First-principles data

Crystal; Space group; Case; Method; Remark; Formation enthalpy [eV]
Ti2Ta2Ge3Si5; C2; neutral Ti vacancy (next to 4 Ge, 6 Si and 4 Ta), 24-atom cell, from the pure elements; r2SCAN meta-GGA; -; 3.6
monoclinic In8Te2Se3S3; Pm; neutral In-on-Te antisite (site 2 of 2), vs. pure elements, 32 atoms/cell; r²SCAN+D4; doubtful: it includes the strain energy of another functional's geometry; 2.4
monoclinic AgMgCl3; P2_1/m; neutral Cl vacancy defect (next to 3 Mg), vs. pure elements, 40 atoms/cell; HSE06 hybrid DFT; doubtful: it includes the strain energy of another functional's geometry; 4.8
quadruple perovskite Mn7BiO12; Cm; neutral Mn vacancy defect (site 3 of 5), vs. pure elements, 40 atoms/cell; DFT-LDA; doubtful: it includes the strain energy of another functional's geometry; 3.3
MgInBi; Pnma; neutral Bi-on-In antisite, 24-atom cell, from the pure elements; PET-OMAD-S (machine-learned potential); -; 0.5
CuGaBr4; I-4; neutral Ga-on-Cu antisite, 30-atom cell, from the pure elements; r2SCAN meta-GGA; -; 0.3
rhombohedral InLi2NaF6; R3; neutral Li-on-Na antisite, vs. pure elements, 40 atoms/cell; vdW-DF2; doubtful: it includes the strain energy of another functional's geometry; -0.4
triclinic Pb7STe6; P-1; neutral Pb-on-Te antisite (site 2 of 3), vs. pure elements, 28 atoms/cell; rev-vdW-DF2; doubtful: it includes the strain energy of another functional's geometry; 2.3
monoclinic Zr4Hf4C7N; Cm; neutral C vacancy defect (site 3 of 7), vs. pure elements, 48 atoms/cell; DFT (PBEsol); -; 1.6
orthorhombic RhIr2W; Amm2; neutral W-on-Rh antisite, vs. pure elements, 32 atoms/cell; r²SCAN+D3(BJ)-ATM; -; 0.3
monoclinic Nb2Ti2Ge7Si; C2; neutral Nb vacancy defect (next to 8 Ge and 2 Si), vs. pure elements, 24 atoms/cell; r2SCAN meta-GGA; -; 2.8
Zr4Ti3N7; P-1; neutral Ti vacancy (site 2 of 2), 28-atom cell, from the pure elements; DFT (PBEsol); -; 3.6
tetragonal Bi4Pd3CaBa2; P-4m2; neutral Bi vacancy defect (site 3 of 3), vs. pure elements, 30 atoms/cell; r2SCAN meta-GGA; -; 1.9
tetragonal NbCs2Cl4I2; I4/mmm; neutral Nb vacancy defect, vs. pure elements, 36 atoms/cell; r²SCAN-L; doubtful: it includes the strain energy of another functional's geometry; 5.1
trigonal Ga3InSc4N8; P3m1; neutral N vacancy defect (site 8 of 8), vs. pure elements, 48 atoms/cell; rVV10; doubtful: it includes the strain energy of another functional's geometry; 3.1
hexagonal Pt2LaSrP2; P6_3/mmc; neutral native Pt interstitial, vs. pure elements, 48 atoms/cell; DFT (PBEsol); -; 1.0
monoclinic Zn2SSe; Pm; neutral S vacancy defect (site 4 of 4), vs. pure elements, 32 atoms/cell; r2SCAN meta-GGA; -; 4.1
orthorhombic Al10CuNiMo4; Pmmm; neutral Al vacancy defect (next to 8 Al and 4 Mo), vs. pure elements, 32 atoms/cell; r²SCAN+rVV10; -; 2.4
orthorhombic Ga5InAs3Sb3; Pmm2; neutral Ga vacancy defect (site 3 of 5), vs. pure elements, 24 atoms/cell; DFT-LDA; doubtful: it includes the strain energy of another functional's geometry; 2.1
hexagonal Sn2RhHf6; P-62m; neutral Hf-on-Sn antisite, vs. pure elements, 27 atoms/cell; MS0; doubtful: it includes the strain energy of another functional's geometry; 1.5
Ru2CoNiAl4; P4/mmm; neutral Co vacancy, 32-atom cell, from the pure elements; OFR2; doubtful: it includes the strain energy of another functional's geometry; 2.0
AlGaN2; P3m1; neutral N vacancy (next to 1 Al and 3 Ga), 32-atom cell, from the pure elements; PET-OMat-S (machine-learned potential); -; 3.2
hexagonal LuKO2; P6_3/mmc; neutral Lu vacancy defect, vs. pure elements, 32 atoms/cell; SevenNet-l3i5 (machine-learned potential); -; 12.6
orthorhombic Cd2MgSSe2; Immm; neutral Cd vacancy defect, vs. pure elements, 30 atoms/cell; r2SCAN meta-GGA; -; 2.9
tetragonal ZnPd5Ti4; P4/mmm; neutral Zn-on-Ti antisite (site 1 of 2), vs. pure elements, 40 atoms/cell; r2SCAN meta-GGA; -; -0.2
Ga3Al3As4Sb2; P3m1; neutral Ga-on-Al antisite (site 3 of 3), 48-atom cell, from the pure elements; HSE06 hybrid DFT; doubtful: it includes the strain energy of another functional's geometry; 0.1
V2CS; R-3m; neutral V vacancy, 28-atom cell, from the pure elements; r2SCAN meta-GGA; -; 2.1
trigonal SnHfS2Te2; P3m1; neutral Te-on-S antisite (site 1 of 4), vs. pure elements, 36 atoms/cell; PET-MAD-S 1.6 (machine-learned potential); doubtful: it includes the strain energy of another functional's geometry; 1.0
LaRhSb2; C2/m; neutral La vacancy, 32-atom cell, from the pure elements; PET-OMat-S (machine-learned potential); -; 3.5
Ti4MoC4N; R-3m; neutral H interstitial, 40-atom cell, from the pure elements; r2SCAN meta-GGA; -; 1.3
tetragonal CoHfGe; P4/nmm; neutral Ge vacancy defect, vs. pure elements, 24 atoms/cell; r²SCAN-L; doubtful: it includes the strain energy of another functional's geometry; 3.1
orthorhombic PtRhV2; Cmmm; neutral vanadium-on-Rh antisite, vs. pure elements, 32 atoms/cell; HSE06 hybrid DFT; doubtful: it includes the strain energy of another functional's geometry; 1.4